Calculated properties

diamond cubic Si (Fd-3m), Au on Si's site next to N on Si's site, charge 0, spin 1, about C3v symmetry, nucleus: Si with 4 Si at 2.35 to 2.36 Å, 7.7 Å from the atom with the most spin, mean of 6 alike / hybrid DFT (HSE06) (remark: the ground state is unsure; the isotropic part lacks core polarization) / isotropic hyperfine constant a(²⁹Si): -3.85 MHz / axial component b of the ²⁹Si hyperfine tensor (A∥ = a + 2b): -1.05 MHz
M-phase (P21/c) ZrO<sub>2</sub> (010) film with 6 layers of metal ions and vacuum on both sides, clean surface / r²SCAN+rVV10 (remark: not checked against measurements) / mean bond length in cation plane 1 from each surface, averaged over both sides: 2.092 Å / mean bond length in cation plane 2 from each surface, averaged over both sides: 2.145 Å / mean bond length in cation plane 3 from each surface, averaged over both sides: 2.136 Å
amorphous Si3N4 with 4.3 NH2 and 4.3 NH per nm², reaction N-H* + Hf(NEtMe)4 → N-Hf(NEtMe)3* + HNEtMe (Hf(NEtMe)4 = tetrakis(ethylmethylamido)hafnium) at a full inhibitor layer of acetylacetone (enol) (bound by Hacac + NH2* → C5H7O2* + NH3; 3.4 per nm²), less one molecule per cell,, 1.16 nm² cell / rev-vdW-DF2//r²SCAN+rVV10 (remark: not checked against measurements; crowded by its periodic images; from a constrained structure, not a true saddle; its edge-sharing tetrahedra may be unusually reactive; one patch of a glass that a learned potential made; the slab has a lower form) / ΔE‡ (from the adsorbed state): 2.68 eV
water attack on cluster-modeled GaAs (Ga(OH)<sub>2</sub>(H<sub>2</sub>O)-AsH<sub>2</sub>) with Ga-As bond rupture in aqueous solution, no further explicit waters, etchant at 1 mol/L, hydrolysis / LC-ωPBE-D3(BJ)/SMD//B3LYP-D4 (remark: this method missed its lab check; no saddle was found, so a constrained structure stands in for it; includes the metal's uptake of water; the metal may hold too few waters) / Gibbs energy of the Ga–As cleavage transition state (TS2) at 25 °C measured from the reactants at infinite separation: 74.8 kJ/mol
thermal ALD of Al3Ti on Al-terminated Al3Ti(110) from Ti(N(CH3)2)3Cp, then Al(CH3)3, doses: 10 Pa for 2 s then 100 Pa for 10 s, with 5 s purges / a mean-field microkinetic model on rev-vdW-DF2 (worse than guessing on published processes) (remark: this model missed its lab check; the model has no sink for the precursor's carbon, so any that stays limits growth; saturation is unsure, as dense layers rebuild the surface; no growth of Al3Ti, with solid C favoured; that may be false, as this functional puts deposition too far uphill) / net Al deposition per ALD cycle at 200 °C: 0.00 atoms/nm² / net Ti deposition per ALD cycle at 200 °C: 0.00 atoms/nm² / net Al deposition per ALD cycle at 300 °C: 0.00 atoms/nm² / net Ti deposition per ALD cycle at 300 °C: 0.00 atoms/nm²
the reaction Ta(HN(CH3)2)(N(CH3)2)2(NH2)* → Ta(N(CH3)2)2(NH2)* + HN(CH3)2* on N-terminated ε-TaN(10-11) / r²SCAN+rVV10//rev-vdW-DF2 (remark: the same calculation in rev-vdW-DF2 missed its lab check) / forward activation barrier from the adsorbed reactant: 0.48 eV
bromellite (BeO), beryllium-site boron, off-site B, q = -1, direction-averaged, carrier scattering not included / r²SCAN + T-matrix and Boltzmann transport (remark: this method missed its lab check on dopants that give free carriers; the defect's scattering is probably a little low) / phonon thermal conductivity at room temperature and a defect density of 1 × 10¹⁷ cm⁻³: 353 W m-1 K-1 / lattice thermal conductivity at room temperature for a defect concentration of 1 × 10¹⁸ cm⁻³: 346 W m-1 K-1 / k<sub>L</sub> (300 K, defect conc. 1e19 cm⁻³): 292 W m-1 K-1 / lattice thermal conductivity κ<sub>L</sub> (300 K, 1e20 defects/cm³): 134 W m-1 K-1 / phonon thermal conductivity at room temperature and a defect density of 1 × 10²¹ cm⁻³: 36.3 W m-1 K-1
gaseous HCOF, name: formyl fluoride / r²SCAN-D4//ωB97X-D3(BJ) (remark: not checked against measurements; the ion is at best metastable) / adiabatic EA: -0.42 eV / vertical photodetachment energy of the anion: 0.83 eV
the gas-phase reaction La(NEtMe)3 → La(NEtMe)2 + NEtMe / ωB97M(2)//PBE0-D3(BJ) (remark: not checked against measurements) / bond dissociation enthalpy at 298 K: 328.8 kJ/mol
bare (010) surface of β-Ga<sub>2</sub>O<sub>3</sub>, reaction GaCl3* + CO(g) → GaCl3(CO)* at a top Ga atom (originally bonded to 3 O), A = 1.37 nm² per surface cell / ωB97M-V//r²SCAN+rVV10 (remark: not checked against measurements; a state may be metastable; the surface is metastable, as it has a lower form) / reaction energy for uptake of the ligand: 0.81 eV
diamond-cubic Ge (Fd-3m), interstitial Cl, in the lowest form on its migration path / hybrid DFT (HSE06) (remark: a rival form or path lies close; the same calculation in r2SCAN missed its lab check) / ΔV<sub>rel</sub> (q = +1, E<sub>F</sub> = E<sub>V</sub>): 27.4 Å^3 / Ω<sub>rel</sub> for q = +1 with E<sub>F</sub> at the conduction-band minimum: 35.5 Å^3
isolated slab with 5 metal-atom layers built from bulk P42/nmc HfO<sub>2</sub> in the (101) orientation, planes indexed using lattice constants 3.6, 3.6, 5.2 Å, after adsorption of 3 H<sub>2</sub>O on each face of the 45 Å² cell / r²SCAN on r²SCAN+rVV10 geometries (remark: not checked against measurements; it may have no barrier to the lower form; only metastable) / E − E<sub>ref</sub> (ref.: bulk monoclinic P21/c with isolated H<sub>2</sub>O at 0 K): 124.0 meV per cation